Computed values

compound & system & functional & remark & nuclear quadrupole coupling constant C_Q of ⁷¹Ga [MHz] \\
\hline
amorphous Ga2O3 & Ga atom (bonded to 4 O; 3.93 Å from the defect) at an O vacancy holding one H (charge -1; as H on metal; the missing O was bonded to 4 Ga; nearest metals Ga at 1.9 Å, Ga at 2.1 Å, Ga at 2.2 Å, Ga at 2.3 Å and Ga at 3.2 Å) & LAK on r²SCAN geometries & such values missed their lab check; a learned potential made the glass; metals trap two of the electrons, and in HSE06 such forms are almost never as stable as charge +1 & 12.4 \\